Simulation summary

[r2SCAN meta-GGA] Sr3Pd2Sn4 [C2/m]: Pd-site Vzz = 13.9 ×10²¹ V/m², asymmetry parameter of the electric field gradient at Pd = 0.23, unsigned quadrupole coupling constant (QCC) of Pd = 222 MHz, frequency of the uppermost Pd NQR line = 65.8 MHz
[r2SCAN meta-GGA] SrAu2Ge [Cmcm]: unsigned quadrupole coupling constant (QCC) of Ge = 27.7 MHz, frequency of the uppermost Ge NQR line = 4.45 MHz
[r2SCAN meta-GGA] NbRh4Pt4 [I4/mmm]: Nb 4d orbital occupancy per atom = 4.0, occupied Nb 4d band centre relative to EF = -3.57 eV, Rh 4d orbital occupancy per atom = 8.2, occupied Rh 4d band centre relative to EF = -2.74 eV, Pt 5d orbital occupancy per atom = 8.8, occupied Pt 5d band centre relative to EF = -3.91 eV
[r2SCAN + spin-orbit coupling] tetragonal strontium hafnium oxide: valence-band spin splitting = 0.00 meV, valence-band spin-splitting constant = 0.00 eV Å, spin splitting of the conduction band = 0.00 meV, spin-splitting coefficient α for conduction electrons = 0.00 eV Å